{"formula": "amorphous SiO2 with 4.1 OH per 100 Å² of surface", "case": "reaction C2H2N3* + H2 → triazole + H* at a full inhibitor layer of 1,2,4-triazole (bound by triazole + OH* → C2H2N3* + H2O; 3.4 per nm²), surface cell area 1.45 nm², p = 10 Pa", "xc": "transition-state theory on r2SCAN+rVV10", "remark": "this method missed its lab check on layers' densities and losses; one patch of a glass that a learned potential made; the loss may only thin the layer; the slab has a lower form", "log10 of the net rate per site in s⁻¹ at 150 °C, ignoring competing reactions": -13.2, "log10 of the net rate per site in s⁻¹ at 250 °C, ignoring competing reactions": -10.3, "log10 of the net rate per site in s⁻¹ at 350 °C, ignoring competing reactions": -8.2, "log10 of the net rate per site in s⁻¹ at 450 °C, ignoring competing reactions": -6.8}